{"compound": "4H-silicon carbide", "system": "Pd_Si, 4H polytype, charge -1, spin 3/2, on the hexagonal site of Si, about C3v symmetry, nucleus: C with 3 Si at 1.83 to 1.84 Å and 1 Pd at 2.09 Å, 2.09 Å from the atom with the most spin", "method": "hybrid DFT (HSE06)", "principal ¹³C hyperfine value (smallest in size) [MHz]": 9.80, "principal ¹³C hyperfine value (middle in size) [MHz]": 9.80, "principal ¹³C hyperfine value (largest in size) [MHz]": 33.4, "core-polarization part of the isotropic ¹³C hyperfine coupling [MHz]": -9.79}
{"compound": "diamond (carbon)", "system": "Fe_C, charge -1, spin 1/2, about C3v symmetry, nucleus: C with 4 C at 1.54 to 1.55 Å, 3.04 Å from the atom with the most spin, mean of 3 alike", "method": "hybrid DFT (HSE06)", "principal ¹³C hyperfine value (smallest in size) [MHz]": 3.45, "principal ¹³C hyperfine value (middle in size) [MHz]": 3.79, "principal ¹³C hyperfine value (largest in size) [MHz]": 5.90, "core-polarization part of the isotropic ¹³C hyperfine coupling [MHz]": 0.06}